Simulation summary

Pb3NBi in Pm-3m, on the lattice of Ca3NBi by DFT-PBE => computed energy gap 0.00 eV
AlB2N3 in No. 119, +1.6% biaxial strain in (001), no Poisson relaxation by PBE0@PBE => computed energy gap 5.24 eV
wurtzite ZnO in P63mc, -1% biaxial strain in the (0001) plane by GW (G0W0@PBE) => computed energy gap 1.79 eV [measured: unstrained ZnO (wurtzite, P63mc): band gap 3.4 eV (300 K)]
TiSi2 in No. 140 by DFT (r2SCAN) => computed energy gap 0.00 eV [measured: TiSi2 (face-centred orthorhombic, Fddd): band gap 0 eV (a metal, no gap)]
LiBSiO4 in I-4, at 10 GPa by DFT-PBEsol => computed energy gap 6.98 eV
NiAs-type CuSn, at 2 gigapascals by PBEsol+SOC => computed energy gap 0.00 eV
Nb2MoRu in P4/mmm by DFT-PBE => computed energy gap 0.00 eV
ScInN2 in P4/mmm, -3% biaxial strain in the (001) plane, other dimensions held by WC => computed energy gap 0.49 eV
NaCl-type LiBr by TPSS => computed energy gap 5.32 eV [measured: band gap 7.95 eV (NaCl structure)]
MgCN2 in No. 166 by GW (G0W0@PBEsol) => computed energy gap 6.19 eV
AlBP2 in No. 115 by PBE+D3(BJ) => computed energy gap 0.61 eV
TaTi3C4 in Pm-3m by DFT-PBE => computed energy gap 0.00 eV